First-principles data

We ran r2SCAN+rVV10 on K4NpS5 (space group I4/m) and found that its electric field gradient V$_{zz}$ at K is 2.37 ×10²¹ V/m², its electric field gradient asymmetry η at the potassium nucleus is 0.02, its absolute value of eQV_zz/h at the potassium nucleus is 3.46 MHz and its highest nuclear quadrupole resonance frequency of potassium is 1.73 MHz. When monoclinic potassium actinium neptunium selenide (K$_{2}$AcNpSe$_{4}$) (space group P2/m) is calculated with r2SCAN+rVV10, the electron effective mass along [010] is 0.45 m₀, the electron effective mass at 13° from the a axis is 0.66 m₀ and the electron effective mass at 13° from the normal to the ab plane is 0.84 m₀. When triclinic cesium hydrogen monofluorophosphate (CsHPO$_{3}$F) (space group P$\bar{1}$) is calculated with r2SCAN, the electron effective mass along an axis tilted 9 degrees from [011] is 0.48 m₀, the CB effective mass m$_{e}$* at 6° from the a* direction is 0.49 m₀ and the conduction-band effective mass at 17° to the b direction is 0.53 m₀. We ran r2SCAN+rVV10 on ZnGaAlTe3Se (space group P1) and found that its bulk modulus is 39 GPa. We ran r2SCAN+U+rVV10 on monoclinic nickel gold fluoride (NiAu$_{2}$F$_{8}$) (space group C2) and found that its G is 15.8 GPa, its E-modulus is 42.1 GPa, its Poisson's ratio is 0.33, its ρ$_{calc}$ is 6.61 g/cm3, its bulk modulus of elasticity is 34.9 GPa and its universal anisotropy index A^U is 5.7. We ran r2SCAN on tetragonal scandium zirconium titanium oxide (Sc$_{2}$ZrTiO) (space group P4/mmm) and found that its electric field gradient V$_{zz}$ at Sc is 2.26 ×10²¹ V/m², its electric field gradient asymmetry η at the scandium nucleus is 0.70, its absolute value of eQV_zz/h at the scandium nucleus is 12.0 MHz, its highest nuclear quadrupole resonance frequency of scandium is 2.44 MHz, its electric field gradient V$_{zz}$ at Zr is -2.16 ×10²¹ V/m² and its electric field gradient asymmetry η at the zirconium nucleus is 0.00. When Cs3KAu4 (space group Pmmm) is calculated with r2SCAN, the electron mass parallel to the c-axis is 0.24 m₀, the electron effective mass along [010] is 0.27 m₀ and the electron effective mass along the a axis is 0.53 m₀. When monoclinic barium yttrium silver sulfide (Ba$_{2}$YAg$_{5}$S$_{6}$) (space group C2/m) is calculated with r2SCAN, the occupation n_4d per Ag atom is 9.8, the Ag 4d-band center vs. VBM (occupied states) is -3.61 eV, the occupation n_5p per Ba atom is 6.0, the Ba 5p-band center vs. VBM (occupied states) is -12.70 eV, the occupation n_4d per Y atom is 1.8 and the occupation n_3p per S atom is 5.1.